- pristine Al(111), ordered monolayer of the thiol C11H22S (R-SH → RS* + ½ H2, R = undec-10-enyl), 3.63 molecules/nm², 1 per cell: rev-vdW-DF2 (remark: not checked against measurements) substrate workfunction (WF) before SAM deposition 4.27 eV